(110)-cut slab of B1-AlN (Fm-3m) with 12 cationic layers and vacuum on both sides, before adsorption by r²SCAN+rVV10 (remark: not checked against measurements) → surface stress along the cell's 2.85 Å edge (positive if tensile) -8.62 N/m, surface stress perpendicular to the cell's 2.85 Å edge (positive if tensile) 10.98 N/m, magnitude of the shear surface stress along the cell's 2.85 Å edge 0.01 N/m
Rh_3 cluster supported on a MoSe₂ monolayer, prior to any reaction with the substrate by rev-vdW-DF2 (remark: the same calculation in r2SCAN+rVV10 missed its lab check; rests on an intact structure that is metastable against reacting with the surface) → energy of the heaped or upright form less the flat-lying form 0.17 eV
monoclinic HfO₂ (P2₁/c), carbon at the oxygen position, O sublattice position coordinated by 3 Hf atoms, mean separation 2.08 Å, total spin magnetization 0 μB (charge state +4), 1 μB (charge state +3), metastable state of the +3 defect by DD-r²SCAN (remark: it has rearranged away from the named sites; the host also self-traps holes; such barriers missed their lab check, and real ones can be far lower) → classical capture barrier from the configuration-coordinate curves (hole capture at charge +3) 0.47 eV, Marcus capture barrier (hole capture at charge +3) 0.62 eV
antipolar orthorhombic (Pbca) Hf0.5Zr0.5O2 with Pb on 3.12% of the cation sites and compensating vacancies on 1.56% of the O sites, stress-free, one quasi-random Zr16Hf15PbO63 cell by r²SCAN+rVV10 → volume per cation site 33.47 Å³
BH₂Cl on Rh(111) by detailed balance with unit sticking on rev-vdW-DF2 (remark: this method missed its lab check on binding energies; some starts fell apart, so it may be short-lived) → log10 of the desorption rate constant in s⁻¹ (200 °C) -7.7, log10 of the desorption rate constant in s⁻¹ (300 °C) -3.5, log10 of the desorption rate constant in s⁻¹ (400 °C) -0.6
a-GaZnO (Ga:Zn = 1:2), Ga atom (bonded to 4 O; 3.73 Å from the defect) at an O vacancy holding one H (charge +1; as H on metal; the missing O was bonded to 2 Ga and 1 Zn; nearest metals Ga at 1.8 Å, Zn at 1.9 Å, Zn at 2.5 Å, Ga at 3.2 Å and Zn at 3.6 Å) by LAK on r²SCAN geometries (remark: such values missed their lab check; a learned potential made the glass; includes a lasting rearrangement of the glass) → quadrupole coupling C_Q of ⁷¹Ga 11.5 MHz
elementary reaction Ir(acac)3(ads) + O(ads) → Ir(CH₃C(O)CC(CH₃)O)(acac)2(ads) + OH(ads) on the Ir(211) surface, acac: acetylacetonate by harmonic transition-state theory on rev-vdW-DF2 (remark: this method missed its lab check on barriers) → log10 of the forward rate constant in s⁻¹ (200 °C, per site at unit coverages) 1.6, log10 of the forward rate constant in s⁻¹ (300 °C, per site at unit coverages) 3.6, log10 of the forward rate constant in s⁻¹ (400 °C, per site at unit coverages) 5.0, log10 of the backward rate constant in s⁻¹ (300 °C, per site at unit coverages) -8.3
an O vacancy near the interface of amorphous HfO2 on amorphous In3GaZn2O8, 0.7 Å into the amorphous In3GaZn2O8 from interface 2, at a site bonded to 1 Hf + 3 In by HSE06 (remark: one site in one model) → net spin moment (charge state +2) 0.00 μB, shortest distance across the vacancy, In-In (charge state +2) 3.49 Å
magnesium atom replacing tungsten in a free-standing 2H-WSe₂ monolayer by r²SCAN+rVV10 (remark: such values missed their lab check) → transition level above valence band (-1/-2) 1.86 eV, transition level below conduction band (-1/-2) -0.15 eV, transition level relative to the vacuum level (-1/-2) -3.49 eV
gas-phase addition reaction of OsO₄ with SiH₄ giving OsH(O)₃(SiH₃O) by PBE0-D3(BJ)//ωB97X-D3(BJ) (remark: not checked against measurements) → activation enthalpy at 298 K (from separated reactants, singlet path) 125.7 kJ/mol
amorphous AlF₃, top Al atom (originally bonded to 5 F) carrying 2 CH3 (the surface has 2 F fewer), in-plane supercell area: 1.39 nm2 by r²SCAN+rVV10 (remark: a state may be metastable; one site of one small amorphous model) → Bader charge of the Al atom 2.53 e, total Bader charge of the ligands -1.48 e, outward displacement of the Al atom 0.37 Å, length of the Al atom's shortest bond to the surface 1.83 Å, number of the Al atom's remaining bonds to the surface 3
amorphous InGaZnO4 (cooled at 3 K/ps), O atom (bonded to 2 In and 2 Ga; 2.71 Å from the defect) at interstitial H (charge -1; as H on metal; nearest metals In at 1.8 Å, Ga at 2.1 Å, Ga at 2.6 Å, Ga at 2.8 Å and Ga at 2.8 Å) by r²SCAN (remark: not checked against measurements; a learned potential made the glass; usually not the lowest form at this charge; includes a lasting rearrangement of the glass; without the cell's charged background, about 0.2 eV higher per unit of positive charge; with the core hole its sign may differ) → initial-state O 1s binding-energy shift (relative to its element's mean in the defect-free film) 0.38 eV, initial-state O 1s binding-energy shift (relative to the same atom without the defect) -0.04 eV
organosilicate glass (SiCOH) in porous form (methyl:Si = 2:3, cell formula Si₂₇C₁₈O₄₅H₅₄), one Xe atom, lowest-energy site in one cell, centered 2.48 Å from the nearest atom of the pristine glass, shortest contact Xe–H 3.18 Å by r²SCAN on r²SCAN+rVV10 geometries (remark: not checked against measurements; the glass is a bond-switching model) → solution energy (from the free gas, negative if bound) -0.04 eV
(NH₂ + H)/Si(100)-(2×1) with one pair on every dimer and all pairs oriented alike along the row, gain peak (mostly the symmetric N-H stretch of NH2 bonded to Si) in the infrared difference spectrum (after less before, reacting groups only, field normal to the surface, 20 cm-1 line width) of the step N-H* + MoO2Cl2 → N-MoO2Cl* + HCl, slab model with a cell area of 1.2 nm² by r²SCAN+rVV10 (remark: not checked against measurements; this method's intensities are noisy on Si and Ge, and weak ones by twofold or more; the product may have lower forms) → infrared intensity gained (per cell, as that of one line of the same height) 2.3 km/mol
a shorted capacitor of wurtzite GaN (0001) between MoSi2(110) electrodes, 8 cation planes thick, tetragonal MoSi2 strained to fit the film, single domain by PBEsol on r²SCAN+rVV10 geometries (remark: not checked against measurements; the electrode is strained by up to 5.8%; an electrode reconstructed; an interface reacted) → out-of-plane electric field in the film (negative if it opposes the polarization) 3.2 MV/cm
Si₃N₄ (amorphous, 4.3 NH₂ + 4.3 NH per nm²), C atom (in C6H18HfN3; bonded to 3 H and N; one of 6 alike) of the adsorbed product of the step N-H* + Hf(NMe2)4 → N-Hf(NMe2)3* + HNMe2, adsorbed at an areal density of 0.86/nm² by HSE06 ΔSCF on r²SCAN+rVV10 geometries (remark: its lab check passed, but had no case like this; one small patch, and a learned potential made the glass; the surface is metastable, as it has a lower form; the product may have lower forms) → core-level C 1s binding energy (from the vacuum level of the adsorbate-free surface, calibrated to one measured line) 289.93 eV
SiO(a) → O(a) + Si(a) on the Mo₅Si₃(110) surface terminated by Si by RPBE//rev-vdW-DF2 → activation barrier from the adsorbed reactant 0.33 eV, energy of the transition state relative to the gas-phase reactant -1.33 eV
B2 TlMg (Pm3̄m) by RPBE + Boltzmann transport with electron-phonon scattering (remark: the same calculation in r2SCAN missed its lab check on Hall coefficients for a constant mean free path) → ordinary weak-field Hall coefficient at 295 K (negative if electron-like) -0.620 ×10⁻¹⁰ m³/C, phonon-limited Hall mobility at 295 K 4.5 cm²/(V s)
amorphous In-Ga-Zn oxide (In:Ga:Zn = 3:1:2), O atom (bonded to 2 In and 1 Ga at 1.83 to 2.22 Å), defect-free, quenched sample 2 by r²SCAN (remark: such values missed their lab check; a learned potential made the glass) → quadrupole coupling C_Q of ¹⁷O 4.61 MHz, field-gradient asymmetry η 0.55
amorphous SiO₂ with 4.1 OH/nm², band of the Si-O stretch of OH bonded to Si (mixed with the motion of the slab's own bonds; symmetric Si-O stretch of OH bonded to Si; the lower in wavenumber of 2 such; one mode per cell) at the reacting site after the step O-H* + SiMe3Cl → O-SiMe3* + HCl, slab model with a cell area of 1.5 nm² by r²SCAN+rVV10 (remark: one small patch, and a learned potential made the glass; the product may have lower forms) → mean length of the stretching bonds 1.630 Å, Cartesian force constant between the bond's two atoms (along the bond) 26.1 eV/Å², share of the named motion in the band 28 %
W(110) (clean surface), C atom (in C2H5; bonded to 3 H and C, and to W of the surface; one of 2 alike) of reacted AlEt3 (split into C2H5Al (on W) and 2 × C2H5 (on W)), adsorbed at an areal density of 0.88/nm² by PBEsol ΔSCF on r²SCAN+rVV10 geometries (remark: its lab check passed, but had no case like this; other products may be lower) → core-level C 1s binding energy (from the Fermi level, calibrated to one measured line) 285.32 eV
polar o-ZrO₂ co-doped on the cation sublattice with Sc (6.25%) and Nb (6.25%), fully relaxed, single Zr₂₈Sc₂Nb₂O₆₄ SQS by PBEsol → mean static permittivity (at fixed strain) 27.1, static permittivity along the long axis a (at fixed strain) 23.3, static permittivity along b (at fixed strain) 29.8, static permittivity along the polar axis c (at fixed strain) 28.3
fluorinated α-Al₂O₃(0001) with 15.3 μ-F per nm², after adsorbing 4.4 HF/nm², in-plane supercell area: 1.37 nm2 by r²SCAN+rVV10 (remark: a rebuilt layer, which a real surface needn't reach) → mean Bader charge before the modification (lifted surface Al bonded to 3 F of the added atoms) 2.62 e, mean Bader charge after the modification (lifted surface Al bonded to 3 F of the added atoms) 2.65 e, mean length of the intact back bonds to F before the modification (lifted surface Al bonded to 3 F of the added atoms) 1.757 Å, mean length of the intact back bonds to F after the modification (lifted surface Al bonded to 3 F of the added atoms) 1.830 Å
4H-SiC, carbon vacancy defect next to a silicon vacancy defect, quasi-cubic (k) C and Si sites, total magnetic moment 1 μ_B for q = -1 and 0 μ_B for q = -2, metastable configuration for q = -2 by HSE06 (remark: such values missed their lab check) → relaxation energy (charge -1, from the geometry of charge -2) 0.33 eV, Huang Rhys factor (charge -1, from the geometry of charge -2) 4.8, effective phonon energy (charge -1, along the -1/-2 configuration coordinate) 60 meV, relaxation energy (charge -2, from the geometry of charge -1) 0.36 eV, Huang Rhys factor (charge -2, from the geometry of charge -1) 5.0, effective phonon energy (charge -2, along the -1/-2 configuration coordinate) 64 meV
the hcp Ru(0001) / fcc Rh(111) junction, listed from the bottom up, strained by up to 0.3%, each crystal's close-packed rows turned from the last one's by 22° by PBEsol + Landauer transport (remark: the same calculation in r2SCAN missed its lab check; an idealized interface) → specific resistance 0.546 fΩ m², mean electron reflection probability (incident from the lower Ru) 44.4 %, mean electron reflection probability (incident from the upper Rh) 57.4 %, Landauer conductance per area 0.9319 ×10¹⁵ S/m²
the gas-phase reaction [Mg(acac)2]2 → 2 Mg(acac)2, acac: acetylacetonato by PBE0-D3(BJ) (remark: not checked against measurements) → dissociation enthalpy at 298 K 120.0 kJ/mol, reaction entropy at 298 K and 1 bar 195 J/(mol K)
gas-phase reaction Ti(iBu)(NMe2)3 → TiH(NMe2)3 + Me2C=CH2 by transition-state theory on r²SCAN-D4//PBE0-D3(BJ) (remark: not checked against measurements) → log10 of the high-pressure rate constant in s⁻¹ (200 °C) -1.9, log10 of the high-pressure rate constant in s⁻¹ (300 °C) 0.7, log10 of the high-pressure rate constant in s⁻¹ (400 °C) 2.6
TiZrPb₂O₆ (R3m), tungsten at the zirconium position by DD-RSH-CAM → distance from the W atom to its nearest neighbour, O (charge +2) 1.80 Å, displacement of the W atom from the lattice site (charge +2) 0.11 Å, distance from the W atom to its nearest neighbour, O (charge +1) 1.77 Å, displacement of the W atom from the lattice site (charge +1) 0.12 Å, distance from the W atom to its nearest neighbour, O (charge 0) 1.93 Å, displacement of the W atom from the lattice site (charge 0) 0.14 Å
gaseous 1-isopropylcyclopentadiene (iPrCpH), C atom (bonded to H and 2 C; C-C 1.35 to 1.46 Å; the lower in binding energy of 2 such), molecule in isolation by r²SCAN+rVV10 → bond length C-H 1.08 Å
h-BN on monolayer MoS2, N atom (bonded to 3 B at 1.44 Å; 1.8 Å into the h-BN from the interface) in a stack by HSE06 ΔSCF on HSE06+D3(BJ) geometries (remark: atoms' shifts narrowly missed their lab check; one small model of the interface) → core-level N 1s binding-energy shift (relative to the mean line inside the h-BN) -0.08 eV
a free-standing (001) film of 5 cation layers cut from α-PbO2-type (Pbcn) SnO2, indexed on a 4.7 × 5.7 × 5.2 Å cell, bare by r²SCAN+rVV10 (remark: not checked against measurements) → surface stress along the cell's 4.72 Å edge (positive if tensile) 3.04 N/m, surface stress perpendicular to the cell's 4.72 Å edge (positive if tensile) 2.71 N/m, magnitude of the shear surface stress along the cell's 4.72 Å edge 0.00 N/m
Si₀.₅Ge₀.₅(100)-(2×1) surface, each dimer atom capped by one Cl, etch step (*Ge)(*Si)SiCl2 + Cl(g) → (*Si)SiCl3 + *Ge• (Cl• breaking the Si-Ge back bond, from the Si side; once the site has reacted with 1 Cl2), in-plane supercell area: 1.22 nm2 by r²SCAN+rVV10 (remark: includes the strain of a crowded layer; its electronic state is in doubt; one random arrangement of the alloy; the saddle covers only a later part of the step) → zero-point correction to the activation barrier (from the start of the path) 0.00 eV